{"compound": "ordered Mg0.75Cd0.25Te", "space_group": "No. 215", "system": "Gd_{Cd}, alloy with an ordered atomic arrangement", "method": "r2SCAN+rVV10", "r_min(Gd–Te), charge state q = 0 [Å]": 2.99, "Gd off-site displacement, q = 0 [Å]": 0.02}